First-principles data

compound; space group; case; functional; remark; result
BaSr2O3; No. 164; La-for-Sr substitution; DD-RSH-CAM; further charges may be stable; "E(+/0) - E_VBM 5.57 eV; E_CBM - E(+/0) 0.01 eV"
Sr2YSbO6; P21/c; N on O's site, site 4e at 0.27 0.7 0.04; DD-RSH-CAM; -; "E(+/0) - E_VBM 2.78 eV; E_CBM - E(+/0) 4.55 eV; E(0/-) - E_VBM 3.75 eV; E_CBM - E(0/-) 3.57 eV"
diamond cubic Si; Fd-3m; Pt on Si's site next to Zn on Si's site; HSE06; at or just beyond a band edge in HSE06; "E(-/2-) - E_VBM 1.21 eV; E_CBM - E(-/2-) -0.07 eV"
monoclinic HfO2; No. 14; vacancy on the Hf sublattice next to a Sn-for-Hf substitution; HSE06; "the host may rearrange around Sn_Hf–v_Hf(-1); the host may rearrange around Sn_Hf–v_Hf(-2); Sn_Hf–v_Hf can rearrange into a lower defect"; "E(-/2-) - E_VBM 2.01 eV; E_CBM - E(-/2-) 3.68 eV"